Computed values

| formula | case | theory | remark | isotropic hyperfine parameter a for ¹¹B [MHz] | b(¹¹B) (A∥ = a + 2b) [MHz] |
|---|---|---|---|---|---|
| c-BN | O substitutional on N, charge 0, spin 1/2, about Td symmetry, nucleus: B with 3 N at 1.53 Å and 1 O at 1.65 Å, with the most spin, mean of 4 alike | HSE06 hybrid DFT | this charge is never the stable one; may not be the lowest state of this charge; not fully relaxed; the cell is far too small for this state; in a test radical the isotropic part was over 25% off the all-electron value | 3.59 | 2.75 |